Calculated properties

1. gaseous IrCp(CO)(PMe3), name: carbonyl(cyclopentadienyl)(trimethylphosphine)iridium: binary-encounter-Bethe (BEB) theory on G0W0 levels//ωB97X-D3(BJ) (remark: not checked against measurements) σ_ion (total, electron impact, 50 eV) 35.9 Å², σ_ion (total, electron impact, 70 eV) 37.4 Å², σ_ion (total, electron impact, 100 eV) 36.0 Å², σ_ion (total, electron impact, 200 eV) 28.3 Å², σ_ion (total, electron impact, 500 eV) 16.5 Å², σ_ion (total, electron impact, 1000 eV) 9.97 Å²
2. gaseous InH2(NiPr2), name: (diisopropylamido)dihydridoindium: binary-encounter-Bethe (BEB) theory on G0W0 levels//ωB97X-D3(BJ) (remark: not checked against measurements) σ_ion (total, electron impact, 50 eV) 24.3 Å², σ_ion (total, electron impact, 70 eV) 25.7 Å², σ_ion (total, electron impact, 100 eV) 24.9 Å², σ_ion (total, electron impact, 200 eV) 19.8 Å², σ_ion (total, electron impact, 500 eV) 11.7 Å², σ_ion (total, electron impact, 1000 eV) 7.13 Å²
3. gaseous Sb(NEtMe)2(OH), name: bis(ethylmethylamido)(hydroxo)antimony: binary-encounter-Bethe (BEB) theory on Hartree-Fock orbitals with an ωB97M-V threshold (remark: not checked against measurements) σ_ion (total, electron impact, 50 eV) 24.2 Å², σ_ion (total, electron impact, 70 eV) 25.9 Å², σ_ion (total, electron impact, 100 eV) 25.4 Å², σ_ion (total, electron impact, 200 eV) 20.2 Å², σ_ion (total, electron impact, 500 eV) 11.9 Å², σ_ion (total, electron impact, 1000 eV) 7.22 Å²
4. gaseous BH(OiPr), name: hydrido(isopropoxo)boron: binary-encounter-Bethe (BEB) theory on G0W0 levels//ωB97X-D3(BJ) (remark: not checked against measurements) σ_ion (total, electron impact, 50 eV) 11.6 Å², σ_ion (total, electron impact, 70 eV) 12.4 Å², σ_ion (total, electron impact, 100 eV) 12.2 Å², σ_ion (total, electron impact, 200 eV) 9.72 Å², σ_ion (total, electron impact, 500 eV) 5.73 Å², σ_ion (total, electron impact, 1000 eV) 3.48 Å²
5. gaseous MgCp, name: (cyclopentadienyl)magnesium: binary-encounter-Bethe (BEB) theory on G0W0 levels//ωB97X-D3(BJ) (remark: not checked against measurements) σ_ion (total, electron impact, 50 eV) 15.1 Å², σ_ion (total, electron impact, 70 eV) 15.4 Å², σ_ion (total, electron impact, 100 eV) 14.5 Å², σ_ion (total, electron impact, 200 eV) 11.0 Å², σ_ion (total, electron impact, 500 eV) 6.27 Å², σ_ion (total, electron impact, 1000 eV) 3.76 Å²
6. gaseous Cr(CO)4(PH3), name: tetracarbonyl(phosphine)chromium: binary-encounter-Bethe (BEB) theory on Hartree-Fock orbitals with an ωB97M-V threshold (remark: not checked against measurements; its ionization threshold is unsure) σ_ion (total, electron impact, 50 eV) 16.1 Å², σ_ion (total, electron impact, 70 eV) 17.9 Å², σ_ion (total, electron impact, 100 eV) 18.2 Å², σ_ion (total, electron impact, 200 eV) 15.5 Å², σ_ion (total, electron impact, 500 eV) 9.67 Å², σ_ion (total, electron impact, 1000 eV) 6.01 Å²